Computed values

## zinc-blende ZnS [F-43m], Sn on Zn's site, in its lowest form at each charge
DD-r2SCAN results
remark: not checked against measurements
principal value of the isotropic elastic dipole tensor, P, for q = +2 and EF = E_VBM (positive = expansive): 9.4 eV